{"formula": "ordered ZnSe0.5S0.5", "sg": "No. 115", "xc": "HSE", "calculated band gap [eV]": 2.81}
{"formula": "zinc palladium oxide ZnPdO3", "sg": "No. 148", "xc": "vdW-DF-cx", "calculated band gap [eV]": 1.22}
{"formula": "lithium chromium sulfide LiCrS", "sg": "No. 216", "xc": "HSE", "calculated band gap [eV]": 1.25}
{"formula": "CaSO4", "sg": "P6222", "xc": "GW (G₀W₀@r2SCAN)", "calculated band gap [eV]": 9.39}